Computed values

According to DFT (PBE), trigonal Sn$_3$Ge (space group #156) has a formation energy of 0.05 eV/atom.

At the PBE+D3(BJ) level, a 2D slab of NbWTe4 (space group Pmn2_1, no. 31) (1 layer) shows a formation energy of -0.13 eV/atom.

At the MACE-MPA-0 (machine-learned potential) level, a sheet of NbSSe (space group R3m) (1 layer) (remark: doubtful: it includes the strain energy of another functional's geometry) shows a formation energy of -0.94 eV/atom.

At the DFT (PBEsol) level, cubic InCdNb$_6$ (space group #200) shows a formation energy of 0.08 eV/atom.